Computed values

Task: estimate the r2SCAN+rVV10 result for the reaction aniline → NHPh* + H* (by N-H scission, opening one of the surface's Si-O bonds) on α-cristobalite SiO₂(101) slab with 4.9 Si-H terminations per nm² of surface (1.63 nm² supercell).
Answer: length of the H-O bond created by the reaction, measured in the product 0.96 angstrom and length of the N-Si bond created by the reaction, measured in the product 1.72 angstrom